Within r2SCAN meta-GGA, tetragonal Zn2Ni9Sc in P4/mmm is found to have a calculated band gap of 0.0 eV. Within r²SCAN+U, cubic Np3TlK4O12 in Im-3m is found to have an electrons per atom (filled shells, Np 6d) of 1.7, a band centre from the Fermi level (filled shells, Np 6d) of -4.87 eV, an electrons per atom (filled shells, Np 5f) of 3.6, a band centre from the Fermi level (filled shells, Np 5f) of -3.22 eV, an electrons per atom (filled shells, O 2p) of 4.6 and a band centre from the Fermi level (filled shells, O 2p) of -3.87 eV. Within r²SCAN+U, triclinic MoMnMg2O6 in P1 is found to have a mean spins with what they induce (Mn) of 4 μB and a mean spins with what they induce (Mo) of 1 μB. monoclinic AgPdLa2 in P2_1/m was studied in r2SCAN meta-GGA, where its elastic constant (C46) equals 1.7 GPa. Within r2SCAN meta-GGA, tetragonal AuPdFe2 in P4/mmm is found to have a volume of 14 Å³/atom. trigonal PuZnCl6 in P-31m was studied in r²SCAN+rVV10, where its electrons per atom (filled shells, Zn 3d) equals 10, its band centre from the valence band top (filled shells, Zn 3d) equals -5.46 eV, its electrons per atom (filled shells, Pu 6d) equals 2.2, its electrons per atom (filled shells, Pu 5f) equals 4.9, its band centre from the valence band top (filled shells, Pu 5f) equals -1.14 eV and its electrons per atom (filled shells, Cl 3p) equals 5.3. Within r2SCAN meta-GGA, tetragonal Ag2PdMg3 in P4/mmm is found to have a volume of 17 Å³/atom. orthorhombic GaNi5As2 in Immm was studied in r2SCAN meta-GGA (remark: metallic, and in good metals electrons carry most of the heat), where its bulk over shear modulus equals 2.65, its longitudinal sound speed equals 5.51 km/s, its transverse sound speed equals 2.76 km/s, its mean sound speed equals 3.10 km/s, its Debye temperature equals 396 K and its minimum lattice thermal conductivity equals 1.1 W/(m K).